Q: What does DD-PBE0 on HSE06 geometries give for Ru on Si's site in 4H-SiC (space group P63mc) (4H polytype, charge +1, spin 1/2, on the hexagonal site of Si, about C1 symmetry, nucleus: Si with 4 C at 1.88 to 1.91 Å, 3.11 Å from the atom with the most spin) (remark: sensitive to the k-mesh; the isotropic part lacks core polarization)?
A: The ²⁹Si Fermi contact term is -23.2 MHz and the axial component b of the ²⁹Si hyperfine tensor (A∥ = a + 2b) is -4.30 MHz.